{"compound": "interstitial H near the interface of amorphous Al2O3 on monolayer MoS2", "system": "6.5 Å into the amorphous Al2O3 from interface 1, bonded to 1 O at charge +1, bonded to 2 Al at charge -1", "method": "HSE06+D3(BJ)", "remark": "one site in one model; one charge is only metastable; its depth differs with its charge; this method missed its lab check", "(+1/-1) charge transition level above the VBM of monolayer MoS2 [eV]": 2.25, "E_C − ε(+1/-1) for monolayer MoS2 [eV]": -0.13, "thermodynamic transition level ε(+1/-1) relative to the valence band maximum of amorphous Al2O3 [eV]": 3.08, "E_C − E_t (+1/-1, a-Al2O3) [eV]": 2.36}